1. WRh3 [P63/mmc]: DFT-r2SCAN resistivity times mean free path along worst axis 11.6 ×10⁻¹⁶ Ω m²
2. La₂ScAu₄Al₃ [P4̄m2]: DFT-r2SCAN quadrupole coupling size (Sc) 21.8 MHz, highest NQR line (Sc) 4.68 MHz
3. La₂Au₅Si₃ [Ibam]: DFT-r2SCAN energy of formation -0.7 eV/atom
4. orthorhombic NdMnO₃: r2SCAN+U mean Bader basin volume (Nd) 15.8 Å³, mean Bader basin volume (Mn) 7.7 Å³, mean Bader basin volume (O) 12.3 Å³
5. RbTl₂SnBr₅ [Cmcm]: r2SCAN+rVV10 electrons per atom (filled shells, Rb 4p) 6.0, band centre from the valence band top (filled shells, Rb 4p) -10.65 eV, electrons per atom (filled shells, Tl 6s) 1.9, band centre from the valence band top (filled shells, Tl 6s) -4.69 eV, electrons per atom (filled shells, Tl 6p) 0.8, electrons per atom (filled shells, Sn 5s) 1.9
6. TiNb2Ga [P4/mmm]: DFT-r2SCAN theoretical band gap 0.0 eV
7. SrZn₃ [Pmmn]: DFT-r2SCAN interband ε2 (3 eV) 6.9, interband ε2 (5 eV) 3.9
8. La₂Au₃InAl₄ [P4̄m2]: DFT-r2SCAN interband ε2 (3 eV) 13, interband ε2 (5 eV) 7.9
9. TaV₂Sb [P4₂/mmc]: DFT-r2SCAN interband ε2 (0.5 eV) 72, interband ε2 (0.75 eV) 54, interband ε2 (1 eV) 47, interband ε2 (1.25 eV) 37, interband ε2 (1.5 eV) 36, interband ε2 (2 eV) 32
10. Na₄UO₂(CO₃)₃ [Cc]: DFT-r2SCAN mean Bader basin volume (Na) 8.8 Å³, mean Bader basin volume (U) 14.1 Å³, mean Bader basin volume (C) 3.2 Å³, mean Bader basin volume (O) 16.1 Å³
11. AgCrP₂Se₆ [C2]: r2SCAN+rVV10 site moments (Cr) 2.92 μB
12. SrPtP₂ [Cmcm]: DFT-r2SCAN states at the Fermi level 0.21 per eV per atom
13. GeSiSe3 [P-31m]: r2SCAN+rVV10 interband ε2 (0.5 eV) 12, interband ε2 (0.75 eV) 5.4, interband ε2 (1 eV) 2.0, interband ε2 (1.25 eV) 3.3, interband ε2 (1.5 eV) 3.5, interband ε2 (2 eV) 5.9
14. SrCa₈Sb₆ [R3̄]: r2SCAN+rVV10 mean Bader basin volume (Sr) 21.5 Å³, mean Bader basin volume (Ca) 16.6 Å³, mean Bader basin volume (Sb) 60.1 Å³
15. Ru₃Rh [P6₃/mmc]: DFT-r2SCAN mean Bader basin volume (Ru) 13.5 Å³, mean Bader basin volume (Rh) 13.7 Å³
16. La4RhAu [P4/mcc]: DFT-r2SCAN mean Bader basin volume (La) 29.4 Å³, mean Bader basin volume (Rh) 28.1 Å³, mean Bader basin volume (Au) 32.0 Å³